Formula	System	Method	Remark	Result
the reaction CHCCHC* → 2 CHC* on Ru(0001) precovered with 3.9 O per nm²	1.02 nm² cell	harmonic transition-state theory on rev-vdW-DF2	this method missed its lab check on clean surfaces' barriers; the layer rearranges into a higher form than its reference, and a lower one may exist	log10 of the forward rate constant in s⁻¹ (200 °C) -2.0; log10 of the forward rate constant in s⁻¹ (300 °C) 0.8; log10 of the forward rate constant in s⁻¹ (400 °C) 2.7; log10 of the backward rate constant in s⁻¹ (300 °C, per site at unit coverages) 3.7
H-elimination step cyclo[C(CH3)CH2CH2CHCHCH]* → cyclo[C(CH3)CH2CHCHCHCH]* + H* on an Mo(110) slab	-	harmonic transition-state theory on RPBE//rev-vdW-DF2	-	log10 of the forward rate constant in s⁻¹ (200 °C) 11.8; log10 of the forward rate constant in s⁻¹ (300 °C) 12.1; log10 of the forward rate constant in s⁻¹ (400 °C) 12.3; log10 of the backward rate constant in s⁻¹ (300 °C, per site at unit coverages) 6.6; log10 of the reaction probability per collision from the gas (300 °C) -0.2